[DFT-r2SCAN] orthorhombic BeSiN2 in Pna2_1, No. 33, (010) in-plane biaxial strain of -0.5%: harmonic mean of the directional hole effective masses = 0.779 m0, strain-induced change in total energy = 0.853 meV per atom, average in-plane stress (tensile positive) = -2.869 GPa
[v2-sregTM] CO2-I, at p = 2 GPa (remark: doubtful): harmonic mean of the directional hole effective masses = 4.035 m0
[DFT-r2SCAN] RhCaRbF6 in F-43m, No. 216 (remark: doubtful): harmonic mean of the directional hole effective masses = 4.968 m0
[DFT (LDA)] AlCuMg2Te4 in I-42m, No. 121: harmonic mean of the directional hole effective masses = 0.439 m0
[r²SCAN+D3(BJ)] Ga4BP5 in R3m, No. 160: harmonic mean of the directional hole effective masses = 0.236 m0
[r²SCAN+D3(BJ)-ATM] AlSr2BaO4F in I4/mcm, No. 140, (110) in-plane biaxial strain of -0.8%: harmonic mean of the directional hole effective masses = 1.867 m0, strain-induced change in total energy = 1.267 meV per atom, average in-plane stress (tensile positive) = -1.748 GPa
[DFT-HSE06] Rb3SbF6 in R3, +2% biaxial strain in the (0001) plane, other dimensions held (remark: doubtful): harmonic mean of the directional hole effective masses = 6.828 m0
[rev-vdW-DF2] alpha-As2Te3, +3% strain applied along the [001] axis (remark: doubtful: the gap is so narrow that the bands may be inverted): harmonic mean of the directional hole effective masses = 0.144 m0 [expt.: unstrained As2Te3 (C2/m): hole mass = 0.5 m_e]
[HSE06+D3] C6H14Se5 in C2, No. 5, at p = 3 GPa (remark: doubtful): harmonic mean of the directional hole effective masses = 1.306 m0
[DFT-r2SCAN] Ga2AlB2As5 in Cm, -1% biaxial strain in the (010) plane: harmonic mean of the directional hole effective masses = 0.208 m0, strain-induced change in total energy = 2.719 meV per atom, average in-plane stress (tensile positive) = -2.348 GPa
[DFT-PBEsol] Al4CoCdO8 in F-43m, No. 216: harmonic mean of the directional hole effective masses = 4.330 m0, Voigt–Reuss–Hill shear modulus = 75.94 GPa, E_Hill = 201.6 GPa, elastic constant C11 = 258.6 GPa, elastic constant C12 = 162.7 GPa, elastic constant C44 = 103.4 GPa
[rev-vdW-DF2] ordered Sc2Se1.5Te1.5 in R-3m, No. 166, (0001) plane strained biaxially by +1.5%, remaining dimensions unchanged: harmonic mean of the directional hole effective masses = 0.294 m0, strain-induced change in total energy = 3.652 meV per atom, average in-plane stress (tensile positive) = 1.508 GPa
[optB88-vdW] CS2 in Pbcn, No. 60, at p = 1 GPa: harmonic mean of the directional hole effective masses = 0.905 m0
[DFT-r2SCAN] CaTeO3 in P2_1/c, No. 14: harmonic mean of the directional hole effective masses = 3.400 m0
[MS2] AlGaPAs in P3m1, No. 156, (0001) in-plane biaxial strain of -1.5%: harmonic mean of the directional hole effective masses = 0.232 m0, strain-induced change in total energy = 6.376 meV per atom, average in-plane stress (tensile positive) = -3.088 GPa
[DFT-PBEsol] quartz (SiO2) in P3_221, No. 154, +4.5% shear, axes [0001] and [11-20] (remark: doubtful): harmonic mean of the directional hole effective masses = 3.309 m0
[TPSS] W2SrBaO8 in I-4, No. 82: harmonic mean of the directional hole effective masses = 2.801 m0
[DFT-PBEsol] HfCs2ClBr5 in I4mm, No. 107 (remark: doubtful): harmonic mean of the directional hole effective masses = 1.198 m0
[DFT-r2SCAN] GaNaCl3Br in Cm, No. 8 (remark: doubtful): harmonic mean of the directional hole effective masses = 2.094 m0
[DFT-PBEsol] Cd4MgSeTe4 in R3m, No. 160: harmonic mean of the directional hole effective masses = 0.190 m0
[DFT (LDA)] AlAsSe in P2_1/m, No. 11: harmonic mean of the directional hole effective masses = 0.577 m0
[DFT-PBEsol] TiCs2ClBr5 in I4mm, No. 107 (remark: doubtful): harmonic mean of the directional hole effective masses = 1.147 m0
[optB88-vdW] Zn4CdS3Te2 in Imm2, No. 44: harmonic mean of the directional hole effective masses = 0.538 m0
[r²SCAN+rVV10] Ga6AlPSb6 in Imm2, -2% biaxial strain in the (001) plane: harmonic mean of the directional hole effective masses = 0.179 m0, strain-induced change in total energy = 7.016 meV per atom, average in-plane stress (tensile positive) = -2.128 GPa